Simulation summary

## clean GaN (10-10), reaction AsH3(g) → AsH2* + H* (dissociative adsorption; AsH2 goes to the Ga atom and H to the N atom) at two top atoms that face each other across a trough (bare Ga and bare N), 1.32 nm² surface cell
r²SCAN+rVV10 results
length of the new As-Ga bond in the product: 2.45 Å
length of the new H-N bond in the product: 1.02 Å